IrF3 (R-3c), interstitial Cu
functional: r2SCAN with HSE06 band edges
no. of unpaired e⁻ (charge +1): 0.00
no. of unpaired e⁻ (charge 0): 1

MgSnO3 (R3c), O vacancy
functional: r2SCAN with HSE06 band edges
remark: further charges may be stable
no. of unpaired e⁻ (charge +2): 0.00
no. of unpaired e⁻ (charge +1): 1
no. of unpaired e⁻ (charge 0): 0.00

K2AgSbS4 (Pnn2), Ag vacancy, site 2a at 0 0 0.51
functional: r2SCAN+rVV10 with HSE06 band edges
remark: further charges may be stable
no. of unpaired e⁻ (charge 0): 1
no. of unpaired e⁻ (charge -1): 0.00

LaMg₃Bi₃ (R3̄), Zr_La
functional: r2SCAN+rVV10 with HSE06 band edges
remark: further charges may be stable
no. of unpaired e⁻ (charge +1): 0.00
no. of unpaired e⁻ (charge 0): 1
no. of unpaired e⁻ (charge -1): 2